Computed values

Compound, Space group, Case, Functional, Remark, Result
HfF4(-111) surface, -, "reaction Hf(acac)3* + F* + Sn(acac)2(g) → Hf(acac)4* + SnF(acac)(g) at a top Hf atom (originally bonded to 6 F), 1.78 nm² slab cell", rev-vdW-DF2//r²SCAN+rVV10, not checked against measurements; a state may be metastable; crowded by its periodic images, reaction energy of the ligand's uptake 0.32 eV
amorphous In-Ga-Zn oxide (In:Ga:Zn = 2:1:3), -, "O atom (bonded to 1 In, 2 Ga and 1 Zn; 3.99 Å from the defect) at interstitial H (charge +1; as a hydroxyl; nearest metals Zn at 2.4 Å, In at 2.5 Å, Zn at 2.7 Å, In at 2.7 Å and Ga at 3.0 Å)", HSE06 on r²SCAN geometries, such values missed their lab check; a learned potential made the glass; includes a lasting rearrangement of the glass, quadrupole coupling C_Q of ¹⁷O 3.13 MHz
As2Se3 glass, -, "one triplet O2 molecule, bottleneck of one cell, d(center–nearest atom) = 1.57 Å in the unperturbed host, guest–host d_min = 2.91 Å for O···As", PBE0-D3(BJ) on r²SCAN+rVV10 geometries, "not checked against measurements; a learned potential made the glass; the search can miss sites where the gas takes an electron or reacts; one of the path's saddles is unconfirmed, so the barrier may be too low", "barrier to permeation (highest point of the easiest path through the glass, relative to the free gas) 0.70 eV; barrier to diffusion (highest point of the easiest path through the glass, relative to the lowest site) 0.86 eV"
the gas-phase oxidative addition Ru(CH2CHCHCH2)(CO)2 + CH3OH → RuH(CH2CHCHCH2)(CH3O)(CO)2, -, -, PW6B95-D3(BJ)//ωB97X-D3(BJ), "the same calculation in ωB97M-V missed its lab check on activation energies; part of the path wasn't followed, so the barrier may be higher", "activation enthalpy at 298 K (from separated reactants, singlet path) 93.9 kJ/mol"
gaseous Co(acac)(C4H6), -, name: (acetylacetonato)(butadiene)cobalt, ωB97X-D3(BJ), -, zero-point energy 5.483 eV
bare C54-TiSi2(001), -, "N atom (bonded to 2 C and Ta, and to Ti of the surface; one of 2 alike) of intact adsorbed Ta(NtBu)(NEt2)3, coverage 0.64 per nm²", PBEsol ΔSCF on r²SCAN+rVV10 geometries, "its lab check passed, but had no case like this; the thin slab distorts; the surface is metastable, as it has a lower form; partly dissociated, with a bond stretched by over 18%; at best metastable, as a reacted form is lower; a bond of the surface opens", "core-level N 1s binding energy (from the Fermi level, calibrated to one measured line) 398.32 eV"
AlNi, No. 221, "vacancy-assisted Ir migration, starting from an Ir_Al–V_Al pair, whose minimum-energy arrangement puts Ir on the Ni sublattice", r2SCAN meta-GGA, "this method missed its lab check; a lower, disordered structure isn't counted; an upper bound", activation energy of diffusion at a fixed vacancy concentration 1.97 eV
β-Si3N4, P63/m, "C on N's site, 2c (on the threefold axis) N site, charge +1, C relaxed off the site, no free-carrier scattering, 1e20 defects/cm³, averaged over directions", HSE06 (partly with r²SCAN force constants) + T-matrix and Boltzmann transport, the same calculation in r2SCAN missed its lab check on dopants that give free carriers; this method makes the pure crystal's conductivity far too high, lattice thermal conductivity at 300 K (with only the defect's mass change) 203 W/(m K)